Pt3S2Se4 in No. 156 was studied in rVV10, where its bulk modulus equals 53 GPa.